DFT results

Cu4In3AlO8 (space group P2/m), at 2 GPa by DFT (PBEsol) -> me* 0.51 m_e